When Zr substituting for Hf complexed with Nb substituting for Hf in monoclinic hafnium(IV) oxide (charge 0, spin 1/2, about C1 symmetry, nucleus: O with 1 Nb at 2.04 Å, 1 Zr at 2.04 Å and 1 Hf at 2.14 Å, 2.04 Å from the atom with the most spin) is calculated with PBEsol on HSE06 geometries (remark: the sign means little, as η is near 1), the quadrupole coupling eQVzz/h of ¹⁷O is -1.16 MHz.